DFT results

Within HSE06 hybrid DFT, a C-on-N substitution complexed with a N vacancy in B1 N1 (F4̄3m) (global-minimum configuration found for each charge state) (remark: not checked against measurements) is found to have a (2+/1+) level relative to the valence band maximum of 1.18 eV, a rate of change with pressure of ET − EV for the (+2/+1) level of -15 meV/GPa and a shift per unit pressure of the (+2/+1) trap depth measured from the conduction band edge, EC − ET of 19 meV/GPa. Within DD-RSH-CAM + a hydrogenic model with r2SCAN's band mass, interstitial Cu in β-Ga2O3 (C2/m) (remark: a lower state may be missing; less sure for a partly filled d or f shell; the host's gap may be too wide; this method missed its lab check) is found to have a (1+/0) level relative to the valence band maximum of 5.71 eV and a (1+/0) level's depth below the conduction band minimum of 0.03 eV. Within HSE06 hybrid DFT, Ru on Si's site in 4H-SiC (P63mc) (in its lowest form at each charge) (remark: not checked against measurements) is found to have a (0/1-) level relative to the valence band maximum of 2.69 eV, a rate of change with pressure of ET − EV for the (0/-1) level of 6 meV/GPa and a shift per unit pressure of the (0/-1) trap depth measured from the conduction band edge, EC − ET of -4 meV/GPa. Within HISS, Re on Ga's site in wurtzite GaN (P63mc) (net spin 1 μB at charge +3 and 2 μB at charge +2) (remark: this method missed its lab check) is found to have a (3+/2+) level relative to the valence band maximum of 0.62 eV and a (3+/2+) level's depth below the conduction band minimum of 3.44 eV. Within DD-r2SCAN, a Pd-on-Si substitution in zinc blende Si₀.₅Ge₀.₅ (ordered compound, not a random alloy, M_tot(q = -1) = 1 μB, M_tot(q = -2) = 0 μB) (remark: the spin is unsure) is found to have a (1-/2-) level relative to the valence band maximum of 1.05 eV and a (1-/2-) level's depth below the conduction band minimum of 0.05 eV. Within rev-vdW-DF2, substitutional CH₃ on the S site in a freestanding 2H-MoS₂ monolayer (remark: the same atoms are lower as another defect; such values missed their lab check) is found to have a (1+/0) level relative to the valence band maximum of 0.95 eV, a (1+/0) level's depth below the conduction band minimum of 0.78 eV, a (+1/0) charge transition level relative to the vacuum level of -5.21 eV, a (0/1-) level relative to the valence band maximum of 1.88 eV, a (0/1-) level's depth below the conduction band minimum of -0.15 eV and a (0/-1) charge transition level relative to the vacuum level of -4.28 eV. Within DD-RSH-CAM, a Na-on-Zr substitution in tetragonal ZrO₂ is found to have a (3+/2+) level relative to the valence band maximum of 1.68 eV, a (3+/2+) level's depth below the conduction band minimum of 4.99 eV, a (2+/1-) level relative to the valence band maximum of 1.95 eV, a (2+/1-) level's depth below the conduction band minimum of 4.71 eV, a (1-/3-) level relative to the valence band maximum of 2.34 eV and a (1-/3-) level's depth below the conduction band minimum of 4.33 eV. Within DD-r2SCAN, a N antisite on the Si site in β-Si₃N₄ (μ_tot(q = 0) = 1 μB, μ_tot(q = -1) = 0 μB, q = -1 in a metastable atomic configuration) is found to have a (0/1-) level relative to the valence band maximum of 2.88 eV and a (0/1-) level's depth below the conduction band minimum of 4.07 eV. Within HSE06 hybrid DFT, a Mo interstitial in Ge (remark: an unsure finite-size correction; a lower state may be missing; spin-orbit coupling matters here, and is left out; less sure for a partly filled d or f shell; this method missed its lab check) is found to have a (1+/0) level relative to the valence band maximum of 0.39 eV and a (1+/0) level's depth below the conduction band minimum of 0.37 eV. A Ti interstitial in polar orthorhombic HfO₂ (Pca2₁) was studied in G0W0 from r2SCAN + r2SCAN relaxation energies (remark: a lower state may be missing; less sure for a partly filled d or f shell; the host's gap may be too narrow; not converged with the cell's size; not checked against measurements), where its (0/2-) level relative to the valence band maximum equals 5.70 eV. Mo-substitutional In in freestanding ML 2H-MoTe₂ was studied in r2SCAN+rVV10+SOC (remark: such values missed their lab check), where its (1-/2-) level relative to the valence band maximum equals 1.19 eV, its (1-/2-) level's depth below the conduction band minimum equals -0.15 eV and its (-1/-2) charge transition level relative to the vacuum level equals -3.75 eV. Within r2SCAN with HSE06 band edges, a Pd interstitial in diamond (C) (remark: a lower state may be missing; not converged with the cell's size; less sure for a partly filled d or f shell; the host's gap may be too narrow) is found to have a (1+/0) level relative to the valence band maximum of 1.60 eV, a (1+/0) level's depth below the conduction band minimum of 3.70 eV, a (0/1-) level relative to the valence band maximum of 3.30 eV, a (0/1-) level's depth below the conduction band minimum of 2.00 eV, a (1-/2-) level relative to the valence band maximum of 4.91 eV and a (1-/2-) level's depth below the conduction band minimum of 0.38 eV.